Simulation summary

formula & space group & case & theory & remark & result & experiment \\
\hline
tetragonal GePbSiSn & #115 & superlattice, 4/4 stacking & PBEsol & - & ρ 6.106 g/cm^3; average distance from each atom to its closest neighbor 2.649 Å; a 4.340 Å; c-axis lattice parameter 24.63 Å; average bond length from Sn to its 4 closest atoms 2.635 Å; average bond length from Pb to its 4 closest atoms 2.687 Å & - \\
orthorhombic ordered In$_{0.5}$Al$_{0.5}$As$_{0.5}$P$_{0.5}$ & #25 & - & SevenNet-0 (machine-learned potential) & - & volume 24.8 A^3/atom & - \\
trigonal ordered YNbN$_{2}$Se$_{0.5}$S$_{0.5}$ & #156 & superlattice, 2/2 stacking & PET-MAD-S 1.6 (machine-learned potential) & - & volume 15.3 A^3/atom & - \\
AlCdInS$_{4}$ & - & freestanding sheet, parallel-stacked bilayer, S on top of S & HSE06@PBE & - & theoretical energy band gap 1.88 eV & - \\
Cl$_{2}$Co & - & freestanding sheet, 180°-twisted bilayer with Cl directly above non-interfacial Cl & rev-vdW-DF2 & - & max. atomic spin moment m$_{s}$ 2.483 μB; interlayer binding energy of the bilayer 0.230 J m-2 & - \\
trigonal ordered Mo$_{0.5}$W$_{0.5}$SiC$_{2}$ & #156 & superlattice, 1/1 stacking & PET-OMat-S (machine-learned potential) & - & bulk modulus B$_{0}$ 208 GPa & - \\
trigonal ordered Cd$_{0.5}$Zn$_{0.5}$Se$_{0.5}$Te$_{0.5}$ & #156 & - & Stillinger-Weber (force field) & - & volume 28.1 A^3/atom & - \\
orthorhombic Al$_{2}$AsGaP$_{2}$ & #44 & - & PBE & doubtful & electron effective mass 0.34 m0 & - \\
HfSeTe & - & sheet & LDA & - & average DOS within approximately ±0.2 eV of the Fermi level 0.242 states/eV per atom & - \\
S$_{2}$Sn & - & freestanding sheet, parallel-stacked bilayer, S on top of S & HSE06 & - & theoretical minimum direct energy gap 2.616 eV & - \\
MoS2 & - & sheet & HSE06 & - & CBM depth below vacuum 4.08 eV & - \\
trigonal AlAsNSb & #156 & - & PBEsol & - & volume 20.1 A^3/atom & - \\
cubic SrHfO3 & Pm-3m & - & MACE-MPA-0 (machine-learned potential) & - & E$_{f}$ -3.52 eV atom⁻¹ & SrHfO3 (monoclinic): formation enthalpy -1827 kJ/mol \\
cubic GePtZr & #216 & - & PBEsol & - & E$_{f}$ -1.03 eV atom⁻¹ & - \\
TaS2 & - & sheet, two layers, parallel, S over a deeper S & rev-vdW-DF2 & - & work function φ 5.30 eV & - \\
InSe & - & freestanding sheet, bilayer, one layer rotated by 180°, Se at the hollow site & PBE+D3(BJ) & - & ionization potential (IP) 5.60 eV & - \\
tetragonal Ba$_{2}$BrF$_{2}$I & #99 & superlattice, 1/1 stacking & r2SCAN & - & static dielectric constant ε$_{0}$ 8.8 & - \\
orthorhombic MoNbSi$_{4}$TiV & #25 & superlattice, 1/1 stacking & PBEsol & - & E$_{f}$ -0.40 eV atom⁻¹ & - \\
ordered In$_{0.5}$Ga$_{0.5}$Se & - & freestanding sheet & HSE06 & - & theoretical energy band gap 2.47 eV & - \\
GeScSbSe4 & - & sheet, two layers, parallel, Se over Sc & PBE+D3(BJ) & doubtful & CBM depth below vacuum 4.84 eV & - \\
trigonal CdHg$_{2}$STe$_{2}$ & #156 & - & PET-MAD-S 1.6 (machine-learned potential) & - & volume 32.1 A^3/atom & - \\
BiSbSnTe$_{4}$ & - & freestanding sheet, two monolayers in the same orientation, tellurium above antimony & HSE06@PBE & - & theoretical minimum direct energy gap 0.783 eV & - \\
tetragonal BGaO$_{8}$P$_{2}$ & #81 & superlattice, 2/2 stacking & PBEsol & - & ρ 3.012 g/cm^3; average distance from each atom to its closest neighbor 1.535 Å; a 4.525 Å; c-axis lattice parameter 14.57 Å; average bond length from Ga to its 4 closest atoms 1.819 Å; average bond length from B to its 4 closest atoms 1.476 Å & - \\
MoSeTe & - & freestanding sheet, two monolayers in the same orientation, tellurium above molybdenum & vdW-DF & doubtful & CBM depth below vacuum 5.42 eV & - \\